ReTlS₄ (I4₁/amd) | PBE0@PBE | theoretical VBM–CBM gap: 2.20 eV
V3InO6 (R3), spins alternating (10-10) planes | DFT-PBE (remark: doubtful: the run may have ended in a false, metastable or unconverged electronic or spin state) | theoretical VBM–CBM gap: 0.57 eV
PbRb₂PBr (Cmmm) | DFT-r2SCAN | theoretical VBM–CBM gap: 0.00 eV
half-Heusler HfPtGe (F-43m) | DFT-PBE | theoretical VBM–CBM gap: 1.08 eV
Tl₃AsSe₂S (Cm), uniaxially strained by +1.6% along [001] | PBE0@PBE | theoretical VBM–CBM gap: 2.13 eV
InAl₂N₃ (I4/mmm) | LAK | theoretical VBM–CBM gap: 3.02 eV
ordered Si₀.₅Ge₀.₅ (R3̄m), uniaxially strained by +3% along [112̄0] | HSE06@PBE | theoretical VBM–CBM gap: 0.64 eV; vs experiment: Si0.5Ge0.5 (alloy, amorphous): optical gap = 1.45 eV (film, hydrogenated a-Si,Ge:H, about 50 at.% Ge, glow discharge, Tauc plot)
Ti₂HfBa₃O₉ (Amm2), uniaxially strained by +1% along [001] | rSCAN | theoretical VBM–CBM gap: 2.69 eV
Ga₂NP (P3m1), under uniaxial strain of +2.4% in the [0001] direction, other dimensions fixed | WC | theoretical VBM–CBM gap: 0.00 eV
SnMoTe₄ (P2/m) | rev-vdW-DF2 | theoretical VBM–CBM gap: 0.00 eV
ordered MnS₀.₅Te₀.₅ (Pm), uniaxially strained by -0.75% along [100] | DFT-PBE | theoretical VBM–CBM gap: 0.24 eV
GeSi₂O₆ (C222), at p = 3 GPa | PBE0 | theoretical VBM–CBM gap: 7.23 eV
ScGaO3 (Pnma) | HSE03 | theoretical VBM–CBM gap: 5.87 eV
rhombohedral barium titanate, under uniaxial strain of +3% in the [0001] direction, other dimensions fixed | TPSS | theoretical VBM–CBM gap: 2.58 eV; vs experiment: unstrained BaTiO3 (tetragonal, P4mm): band gap = 3.26 eV (298 K)
ordered W₀.₅Mo₀.₅O₃, freestanding sheet, biaxially strained in plane by -2.4% | DFT-PBE | theoretical VBM–CBM gap: 0.00 eV
ordered Ga₀.₅Al₀.₅N (P3m1) | HSEsol | theoretical VBM–CBM gap: 3.97 eV